Calculated properties

Within r2SCAN, monoclinic Hf0.5Zr0.5O2 (P21/c) with Y on 6.25% of its metal sites, 1.56% of its O sites vacant as charge compensation and an extra 3.12% vacant without it (stress-free, one quasi-random Hf15Zr15Y2O61 cell) (remark: not checked against measurements; an electronic state is unsure) is found to have a shortest edge of the pseudocubic cell of 5.160 Å, a middle edge of the pseudocubic cell of 5.207 Å and a longest edge of the pseudocubic cell of 5.326 Å.
Within PBE0-D3(BJ) on r²SCAN+rVV10 geometries, the reaction Si-N + H2 → Si-H + H-N of one molecule with one Si-N bond in amorphous Si3N4 (at one 1.74 Å bond picked as typical, with the attacked Si bonded to 4 N, and the leaving N to 3 Si at angles of 93° and 145° to the bond) (remark: the same calculation in r2SCAN+rVV10 missed its lab check on reaction energies; a learned potential made the glass; the attacked bond doesn't fully break) is found to have a reaction energy (from the free gas and the empty glass, negative if favourable) of 0.88 eV.
the reaction RuI3* → RuI2* + I* on Ru(0001) was studied in RPBE//rev-vdW-DF2 (remark: this method puts whole depositions too far uphill), where its reaction energy (each species adsorbed separately) equals -0.33 eV.
An O vacancy holding one H (charge 0; as H on metal; the missing O was bonded to 2 In and 2 Ga; nearest metals Ga at 2.0 Å, In at 2.3 Å, Ga at 2.4 Å, In at 2.4 Å and Ga at 3.4 Å) in In-Ga-O in the amorphous phase (In:Ga at. ratio 3:1) was studied in LAK on r²SCAN geometries (remark: not checked against measurements; a learned potential made the glass; it may ionize in a larger cell; this form is never the stable one in HSE06), where its standard deviation of the whole ESR pattern from In, Ga and H hyperfine splittings equals 418.5 mT, its standard deviation of the whole ESR pattern from In, Ga and H hyperfine splittings (without the nucleus that adds most) equals 128.0 mT and its participation ratio of the spin (as a share of a cell of about 180 atoms) equals 0.036.